First-principles data

According to harmonic transition-state theory on rev-vdW-DF2, the reaction Cu(hfac)* + H* → Cu* + Hhfac* on Al/Cu-terminated η2-CuAl(001) (axes b < c < a) (Hhfac: hexafluoroacetylacetone (enol), hfac: hexafluoroacetylacetonate) (remark: this method missed its lab check on barriers; the saddle is only one stage's, and another may be higher; DFT didn't follow the whole path) has a log10 of the forward rate constant in s⁻¹ (200 °C, per site at unit coverages) of -2.3, a log10 of the forward rate constant in s⁻¹ (300 °C, per site at unit coverages) of 0.4, a log10 of the forward rate constant in s⁻¹ (400 °C, per site at unit coverages) of 2.3 and a log10 of the backward rate constant in s⁻¹ (300 °C, per site at unit coverages) of 5.5.
At the rev-vdW-DF2 level, the band of the Ru-O stretch of O bonded to Hf and three Ru (3 modes per cell) at the reacting site after the step Hf(NMe2)4 → Hf(NMe2)3* + NMe2* on Ru(0001), with a quarter layer of O in hcp hollows (2×2) (1.0 nm² cell) (remark: such values missed their lab check in r2SCAN+rVV10; the product may have lower forms) shows a harmonic wavenumber (intensity-weighted mean) of 485 cm-1.
According to r2SCAN+rVV10, Br-adsorbed ZrN(100) (θ = 14.3 Br/nm², initially adsorbate-free surface) (0.84 nm² cell) (remark: a rebuilt layer, which a real surface needn't reach; from a provisional projection; its electronic state is in doubt) has a mean ICOHP of the intact back bonds to N before the modification (lifted surface Zr bonded to 4 Br of the added atoms) of -3.58 eV and a mean ICOHP of the intact back bonds to N after the modification (lifted surface Zr bonded to 4 Br of the added atoms) of -5.85 eV.
According to r2SCAN+rVV10, the etch step *GaBr2 + HBr(g) → *GaBr2-Br + H (on 1 O) (HBr splitting its H-Br bond; once the site has reacted with 2 HBr) on β-Ga2O3(010) (clean surface) (1.37 nm² cell) (remark: other bonds change too; the surface is metastable, as it has a lower form) has a zero-point correction to the reaction energy (from the separated reactants to the product) of 0.15 eV.
According to LAK on r2SCAN geometries, an O atom (bonded to 3 In and 1 Zn at 2.00 to 2.27 Å) in amorphous oxide with a metal composition of In:Ga:Zn = 2:1:3 (defect-free, quenched sample 3) (remark: such values missed their lab check; a learned potential made the glass) has a quadrupole coupling C_Q of ¹⁷O of 3.85 MHz.
According to r2SCAN+rVV10, orthorhombic Pca2₁ ZrO2 ((101) film at +2% biaxial strain, uniform polarization reversal with the polar and spacer layers swapping roles) has a volume per cation site (at the transition state) of 34.46 Å³ and a computed band gap (at the transition state) of 4.54 eV.
At the HSE06-D3(BJ)//r2SCAN+rVV10 level, the etch step (*Ge)Ge(OH)3 + H2O(g) → *GeH + Ge(OH)4(g) (H2O breaking the last Ge-Ge back bond; once the site has reacted with 2 H2O) on Ge(100)-(2×1):H with one H per dimer atom (1.28 nm² cell) (remark: not checked against measurements; may include the relief of strain in an etched pit) shows a reaction energy (from the separated reactants to the separated products) of 0.39 eV, a reaction energy (from the separated reactants to the adsorbed products, before desorption) of -0.19 eV and a desorption energy of the gaseous product of 0.58 eV.
According to r²SCAN, cubic zinc telluride (F-43m) (in tension along [100], other stresses relaxed) (remark: not checked against measurements; approximate; only a few wavevectors were tested) has a true stress at the first instability (by a soft phonon) of 14.1 GPa and an engineering tensile strain at the first instability of 28.2 %.